Calculated properties

Y3ScS4 (Pm-3m) by GGA-PBEsol => average DOS within approximately ±0.4 eV of the Fermi level 0.467 states/eV per atom, Voigt–Reuss–Hill shear modulus 49.19 GPa, Young's modulus E in the Hill approximation 127.6 GPa, maximum phonon frequency at Γ (simulation cell) 319.8 cm^-1, enthalpy of mixing ΔH_mix from the Fm-3m end members ScS and YS 28.32 meV/atom, ν (Hill average) 0.297
GaAl2BN4 (I-42m) by LC-ωPBE => computed Eg 9.49 eV
Ca2RhN2 (I4/mmm) by DFT-LDA => average DOS within approximately ±0.2 eV of the Fermi level 0.672 states/eV per atom
B2SiGe3P2 (C2) by WC => enthalpy of mixing ΔH_mix from the I-42d end members BSi2P and BGe2P 0.944 meV/atom
ZrSn3S6Te2 (P3m1) by r2SCAN+D3(BJ) => average DOS within approximately ±0.4 eV of the Fermi level 0.184 states/eV per atom
Ga5N3P2 (R3m) by AM05 => average DOS within approximately ±0.2 eV of the Fermi level 0.048 states/eV per atom
Ga2AlNAs2 (P3m1) by GGA-PBEsol (remark: without LO-TO splitting) => highest phonon wavenumber at q = 0 (without LO–TO splitting) 574 cm^-1
ScGaN2 (P4/nmm) by GGA-PBEsol => atomic volume 10.4 Å^3/atom
Pb4SiGe3 (P3m1), -1.5% (10-10) biaxial strain by AM05 => atomic volume 31.2 Å^3/atom
Z-phase TaCrN (P4/nmm), -0.5% biaxial strain in the (100) plane by r2SCAN-L => atomic volume 11.0 Å^3/atom
In4N3Sb (Pm) by r²SCAN => average DOS within approximately ±0.2 eV of the Fermi level 0.129 states/eV per atom
Sc2CoAg (P4/mmm) by r²SCAN (remark: doubtful) => total magnetic moment per atom 0.17 Bohr magnetons per atom
SrRhGa (P4/nmm), +1.5% biaxial strain in the (001) plane by DFT-LDA => average DOS within approximately ±0.2 eV of the Fermi level 0.272 states/eV per atom, E(ε) − E(0) 4.272 meV/atom, mean in-plane normal stress in the tension-positive convention 2.028 GPa
Ba2OsBiO6 (R-3), at 3 GPa by HSE (remark: not the ground state) => maximum site-projected spin moment 1.681 μB
RuGa2 (I4/mmm) by PBEsol+DMFT => largest persistent d-electron local moment in the paramagnet 0.059 μB, largest instantaneous d-shell magnetic moment 1.452 μB, mass enhancement factor 1.118
PtCl3I (C2/m), +2.4% biaxial strain in the (001) plane by rVV10 => E(ε) − E(0) 4.372 meV/atom, mean in-plane normal stress in the tension-positive convention 0.957 GPa
YNi3Mn2 (P6/mmm) by r²SCAN => E_f -0.31 eV per atom
CsPSO2 (Immm) by HSE => maximum phonon frequency at Γ (simulation cell) 1260 cm^-1
TiW2CN2 (Cm) by GGA-PBEsol => lowest zone-center optical phonon frequency (negative if imaginary) 196.1 cm^-1
IrB (P-6m2) by r²SCAN => average DOS within approximately ±0.2 eV of the Fermi level 0.379 states/eV per atom, average Fermi velocity 4.630 10⁵ m/s, orientationally averaged unscreened plasma frequency 5.176 eV, free-carrier plasma energy in the ab plane 5.696 eV, Drude ħω_p (c-axis component) 3.934 eV, orientation-averaged ρλ product 11.11 10⁻¹⁶ Ω m²
Ti2HfBi (P4/mmm) by HSE12s => atomic volume 19.9 Å^3/atom
Ca2VI6 (P-31m) by r2SCAN+D3(BJ) (remark: doubtful) => me* 2.57 mₑ
MnPt8 (I4/mmm), +6.75% shear strain between [100] and [001] by HISS => computed Eg 0.00 eV
ZrTiMn4 (F-43m) by PBEsol+DMFT => largest persistent d-electron local moment in the paramagnet 0.709 μB, largest instantaneous d-shell magnetic moment 2.128 μB, mass enhancement factor 1.697